Task: estimate the r²SCAN result for olivine-type LiScSiO4.
Answer: shear modulus 70 GPa and Young's modulus 174 GPa

Q: What does r2SCAN+rVV10 give for Rb3SeF (Pm-3m, No. 221)?
A: The shear modulus is 14 GPa and the Young's modulus is 36 GPa.

Q: What does r²SCAN give for Y3AlN2 (P63/mmc)?
A: The shear modulus is 73.3 GPa and the Young's modulus is 180 GPa.

Task: estimate the r²SCAN result for Ga2GeS (I-42d, No. 122).
Answer: shear modulus 38 GPa and Young's modulus 96 GPa

Task: estimate the r²SCAN result for cubic LaTiO3 (Pm-3m).
Answer: shear modulus 71 GPa and Young's modulus 190 GPa

Q: What does r²SCAN give for CeFe2H6 (Cmmm, No. 65)?
A: The shear modulus is 56 GPa and the Young's modulus is 139 GPa.

Q: What does r²SCAN give for SrZn2O3 (Cmc21)?
A: The shear modulus is 29 GPa and the Young's modulus is 81 GPa.

Q: What does r2SCAN+U give for Na8Ti5O14 (P-1)?
A: The shear modulus is 49 GPa and the Young's modulus is 123 GPa.